Calculated properties

At the r2SCAN meta-GGA level, Au on N's site in Ti2AlN [P63/mmc] (remark: not checked against measurements) shows a solution energy (against bulk Au and N2) of 9.35 eV.
According to r2SCAN on HSE06 geometries, Ge on Zr's site next to a vacancy of O in monoclinic ZrO2 [P21/c] (charge -1, spin 1/2, on the O site with 3 Zr at a mean 2.09 Å, about C1 symmetry, nucleus: Zr with 6 O at 2.04 to 2.28 Å, 2.89 Å from the atom with the most spin) (remark: the sign means little, as η is near 1) has a quadrupole coupling eQVzz/h of ⁹¹Zr of 40.2 MHz.
According to DD-PBE0 on HSE06 geometries, the (Al_Sn–Nb_Sn) defect complex in cassiterite (tin(IV) oxide) (charge +1, spin 1/2, about Cs symmetry, nucleus: Sn with 6 O at 2.01 to 2.22 Å, 2.22 Å from the atom with the most spin) has a net spin on the atom (in its Voronoi cell) of -0.006 electrons.
According to r2SCAN on HSE06 geometries, the (C_O–W_Hf) defect complex in monoclinic hafnium(IV) oxide (charge -2, spin 1, on the O site with 4 Hf at a mean 2.20 Å, about C1 symmetry, nucleus: Hf with 6 O at 2.08 to 2.27 Å and 1 C at 2.16 Å, 3.26 Å from the atom with the most spin) has a net spin on the atom (in its Voronoi cell) of 0.027 electrons.
According to HSE06 hybrid DFT, the (Ge_Si–K_i) defect complex in alpha-quartz silicon(IV) oxide (charge 0, spin 1/2, about C1 symmetry, nucleus: K with 8 O at 2.43 to 2.88 Å, part of the defect, 3.09 Å from the atom with the most spin) (remark: this charge is never the stable one; the isotropic part lacks core polarization) has an isotropic ³⁹K hyperfine coupling a of 0.86 MHz and an axial ³⁹K hyperfine coupling b (A∥ = a + 2b) of 0.09 MHz.
According to HSE06 on r2SCAN geometries, an O atom (neighbours Ga at 1.86 Å (which has 4 O), Ga at 1.98 Å (5 O), In at 2.17 Å (6 O); 2.86 Å from the defect) at an O vacancy with one H 3.0 Å away (charge 0; as H on metal; the missing O was bonded to 3 Ga; the metals nearest to the vacant site are Ga at 1.6 Å, Ga at 1.8 Å, Ga at 2.2 Å, Ga at 3.5 Å and Ga at 3.5 Å) in a-InGaO (In:Ga = 1:5) (remark: a learned potential made the glass; this form is never the stable one in HSE06) has a net s spin on the atom (in its PAW sphere) of 0.007 electrons and a net p spin on the atom (in its PAW sphere) of 0.092 electrons.
At the harmonic transition-state theory on rev-vdW-DF2 level, the reaction IrO(MeCp)* → IrO* + (MeCp)* on Ir(100) (remark: this method missed its lab check on barriers) shows a log10 of the backward rate constant in s⁻¹ (300 °C, per site at unit coverages) of -1.0.
At the rev-vdW-DF2 level, the reaction H2O* → OH* + H* on Mo(110) precovered with 3.6 PF3 per nm² (1.12 nm² cell) shows a O-H distance in the transition state (breaking bond) of 1.21 Å, a magnitude of the transition state's imaginary frequency (rigid slab) of 1215 cm-1, a net Bader charge on the adsorbate in the transition state of -0.30 e and a zero-point correction to the forward barrier of -0.20 eV.